{"compound": "aqueous-phase reaction of HF with Si(OH)3-SiH2OH (Si cluster model) that breaks the Si-Si bond", "system": "3 further explicit waters, etchant at 1 mol/L, associative path", "method": "ωB97M-V/SMD//B3LYP-D4", "remark": "this method missed its lab check", "Gibbs energy of activation at 25 °C taken as the largest increase from the reactants or any preceding minimum [kJ/mol]": 78.8, "log10 of the Eyring rate constant per bond (s⁻¹) at 25 °C and 1 M etchant": -1.0, "per-bond log_10(k_TST/L mol⁻¹ s⁻¹) at 25 °C in the dilute limit": -1.0}
{"compound": "Si-Si scission by H2O(l) (Si model cluster: SiH2(OH)-Si(OH)3)", "system": "3 further explicit waters, in pure water, an alternative to the lowest path found, associative path", "method": "LC-ωPBE-D3(BJ)/SMD//B3LYP-D4", "remark": "this method missed its lab check", "Gibbs energy of activation at 25 °C taken as the largest increase from the reactants or any preceding minimum [kJ/mol]": 134.4}
{"compound": "Si–Cl bond cleavage in SiCl(OH)2-Cl via acid hydrolysis with H3O⁺ in water", "system": "3 further explicit waters, etchant at 1 mol/L, associative path", "method": "r2SCAN-D4/SMD//B3LYP-D4", "remark": "this method missed its lab check; probably too high, as the hydronium must stay beside the bond", "Gibbs energy of activation at 25 °C taken as the largest increase from the reactants or any preceding minimum [kJ/mol]": 68.1, "log10 of the Eyring rate constant per bond (s⁻¹) at 25 °C and 1 M etchant": 0.9}
{"compound": "Si–O bond cleavage in Si(OSiH3)2Cl-OSiH3 (a cluster model of SiO2) by HF2⁻ in aqueous solution", "system": "3 further explicit waters, etchant at 1 mol/L, associative path", "method": "ωB97M-V/SMD//B3LYP-D4", "remark": "this method missed its lab check", "Gibbs energy of activation at 25 °C taken as the largest increase from the reactants or any preceding minimum [kJ/mol]": 44.5, "log10 of the Eyring rate constant per bond (s⁻¹) at 25 °C and 1 M etchant": 5.0, "per-bond log_10(k_TST/L mol⁻¹ s⁻¹) at 25 °C in the dilute limit": 5.0}